[rev-vdW-DF2] 2H-VS2, strained +1.2% in shear between [1-100] and [0001]: DOS within ~0.2 eV of EF = 0.562 states/eV per atom, spin polarization around the Fermi energy = -34.79 %, maximum local spin moment = 0.701 Bohr magnetons, strain energy per atom = 0.085 meV/atom, τ = 0.130 GPa
[HLE17] SrPdNiAl5 (Imm2): DOS within ~0.2 eV of EF = 0.326 states/eV per atom
[MS-PBEl] Ti4SnSiC2 (P-6m2): DOS within ~0.2 eV of EF = 0.397 states/eV per atom
[hybrid DFT (HSE06)] NbW2S6 (Cm): DOS within ~0.2 eV of EF = 0.242 states/eV per atom
[MS-B86bl] SrPd2Si2 (P4/nmm): DOS within ~0.2 eV of EF = 0.443 states/eV per atom
[rev-vdW-DF2] Hf4SiC5 (R3m): DOS within ~0.2 eV of EF = 0.531 states/eV per atom
[DFT (PBEsol)] Hf3PbO (Cmcm): DOS within ~0.2 eV of EF = 0.564 states/eV per atom
[HSEsol] MoCr4Al (F-43m): DOS within ~0.2 eV of EF = 0.390 states/eV per atom, G_VRH = 114.8 GPa, polycrystalline Young's modulus (Hill) = 301.9 GPa, elastic tensor component C11 = 392.4 GPa, elastic tensor component C12 = 209.6 GPa, elastic tensor component C44 = 133.8 GPa